Simulation summary

Calculations on neutral antisite Li on the Cu sublattice (Li$_\text{Cu}$) (site 1 of 2) in Cu$_3$Li in I4/mmm (32-atom cell, Li-rich) with DFT-r2SCAN yield a ΔE$_f$ of 0.01 eV.

With DFT-PBEsol, we obtain for a (001)-oriented surface of CuAu$_4$ in C2/m (5.8 Å film) a density of states within about 0.2 eV of the Fermi energy of 0.312 states/eV per atom.

Calculations on N at the O position (N$_\text{O}$) (next to 2 Mg and 4 Zn) in ZnMgO$_2$ in Pmmn (under -2% of biaxial strain in the (010) plane, 1 in 16) with DFT-PBEsol yield a substitution energy E$_{sub}$ of 4.95 eV.

With rSCAN, we obtain for a neutral H interstitial in SiGe in P21 (32-atom cell, Ge-rich) (remark: doubtful: it includes the strain energy of another functional's geometry) a ΔE$_f$ of 1.62 eV.

Calculations on the (11-20) surface of HfMoCN in P3m1 (4.5 Å film) with DFT (LDA) yield an E$_{vac}$ − E$_F$ of 3.70 eV.

With DFT (LDA), we obtain for a (0001)-oriented surface of TaSi in P6$_3$/mmc (9.8 Å film) a computed E$_g$ of 0.00 eV.

With DFT-PBE, we obtain for a (11$\bar{2}$0) slab of GaSb (about 8 Å thick) an electron affinity of 3.81 eV.

Calculations on a (001)-oriented surface of NbLuO$_4$ in P2/c (5.2 Å film) with DFT-PBE yield a surface energy γ of 0.79 J/m2.

With DFT-PBEsol, we obtain for In$_3$ScO$_6$ in Pc (remark: doubtful) a hole conductivity effective mass (directional harmonic mean) of 1.721 m0.

With DFT-r2SCAN, we obtain for the (11-20) surface of WMoN2 in P3m1 (8.8 Å film) an E$_{vac}$ − E$_F$ of 4.12 eV.

With DFT-PBEsol, we obtain for the (11-20) surface of NiAs-type CrTe in P63/mmc (6.1 Å film) a density of states within about 0.4 eV of the Fermi energy of 0.596 states/eV per atom, a spin polarisation near the Fermi level of 34.83 % and a largest local magnetic moment (spin contribution) of 3.449 μB.

Calculations on a (111)-oriented surface of Mo (7.2 Å film) with DFT-PBE yield a density of states within about 0.2 eV of the Fermi energy of 0.947 states/eV per atom.